Task: estimate the r2SCAN result for a Ti–F defect pair (Ti_Si–F_C) in 4H-silicon carbide (P6_3mc) (4H polytype, charge +3, on the C site with 4 Si at 1.88 to 1.90 Å and the Si site with 4 C at 1.88 to 1.89 Å).
Answer: mean Bader charge on 2 C atoms at 2.5 Å from the defect centre -2.44 e, Bader atomic charge at a single Si site (distance to defect centre: 2.5 Å) 2.77 e, Bader atomic charge at a single C site (distance to defect centre: 2.6 Å) -2.43 e, mean Bader charge on 2 Si atoms at 2.7 Å from the defect centre 2.66 e, Bader atomic charge at a single C site (distance to defect centre: 3.0 Å) -2.71 e and mean Bader charge on 2 C atoms at 3.1 Å from the defect centre -2.73 e